With MACE-MPA-0 (machine-learned potential), we obtain for B2 PdIn(110) (13.8 Å film) a surface energy γ of 0.7 J/m².
With PBEsol, we obtain for monoclinic NaAgCo2O4 (space group C2/m, monoclinic) a minimum distance between any two atoms of 1.917 Å.
Calculations on substitutional Pb on the Al site (PbAl) (next to 4 Ag and 8 Al) in monoclinic AgAl3 (space group C2/m, monoclinic) (1 in 27) with PBE yield a lattice constant a of 9.720 Å, a b of 2.901 Å, a cell length c of 4.996 Å, a ⟨d_NN⟩ (dopant site, 12-fold coordination) of 3.035 Å and a volume change per atom of 2.623 %.
With LDA, we obtain for tetragonal B3P2As (space group I-4m2, tetragonal) a theoretical maximum gap around the Fermi energy of 1.115 eV and a theoretical energy gap between occupied and unoccupied states of 1.115 eV.
Calculations on monoclinic NbWS4 (space group Cm, monoclinic) with PBE+D3(BJ) yield a volume of 18 Å^3/atom.
With PET-OMAD-S (machine-learned potential), we obtain for trigonal GaBP2(11-20) (space group P3m1, trigonal) (3.5 Å film) a surface energy γ of 0.6 J/m².
Calculations on Ga substituting for Zn (site 1 of 4) in CdZn4SSe4 (space group Cm) (1 in 12) with LDA (remark: doubtful) yield a total spin moment m_s of the cell of 0.333 Bohr magnetons and a maximum atom-resolved spin moment of 0.094 Bohr magnetons.
Calculations on the (001) face of stishovite (silicon(IV) oxide) (space group P4_2/mnm, tetragonal) (6.7 Å film) with HSE06@PBE yield an electron affinity of 4.1 eV. Experimentally, SiO2 (phase not stated) has an electron affinity of 0.9 eV.
With LDA, we obtain for a sheet of NbWSe4 a work function of 5.6 eV.
With PBE+D4, we obtain for tetragonal InGa2AsP2 (space group P4mm, tetragonal) (remark: doubtful: it includes the strain energy of another functional's geometry) an excess enthalpy over a mechanical mixture of P4mm In3AsP2 and P4mm Ga3AsP2 of 26.71 meV/atom.
With HSE06, we obtain for orthorhombic LiHS (lithium bisulfide) (space group Pcca, orthorhombic) a theoretical maximum gap around the Fermi energy of 4.667 eV and a theoretical energy gap between occupied and unoccupied states of 4.667 eV.
With r2SCAN, we obtain for trigonal CoCuSn2(10-10) (space group P-3m1, trigonal) (10.3 Å film) a surface energy γ of 1.2 J/m².